Q: What does DFT-PBEsol give for the band of the symmetric N-H stretch of weakly hydrogen-bonded NH2 bonded to Si (the lower in wavenumber of 2 such; one mode per cell) at the reacting site before the step N-H* + Hf(NEtMe)4 → N-Hf(NEtMe)3* + HNEtMe on α-cristobalite SiO2(101) with 4.9 NH2 per nm² (1.6 nm² cell) (remark: not checked against measurements; one of several forms of this termination; rough, from few k-points)?
A: The infrared band strength per cell, summed over the two in-plane axes is 500 km/mol.

Q: What does r2SCAN+rVV10 give for the reaction O-H* + O-Zr(C5H5)(NMe2)2* → (O)2Zr(C5H5)(NMe2)* + HNMe2 (later ligand exchange; following O-H* + ZrCp(NMe2)3 → O-Zr(C5H5)(NMe2)2* + HNMe2; the grafted Zr is bonded to two O of the surface) on OH-terminated amorphous InGaZnO<sub>4</sub> (6.9 OH/nm²) (slab model with a 1.16 nm² lateral cell) (remark: one patch of a glass that a learned potential made)?
A: The TS distance between the H and N atoms that become bonded is 1.35 Å, the TS distance between the Zr and O atoms that become bonded is 2.09 Å, the TS bond length of the O–H bond that is cleaved is 1.17 Å, the TS bond length of the Ga–N bond that is cleaved is 1.92 Å, the TS bond length of the Zr–N bond that is cleaved is 3.75 Å and the lower bound on ν‡ (imaginary mode, absolute value) is 769 1/cm.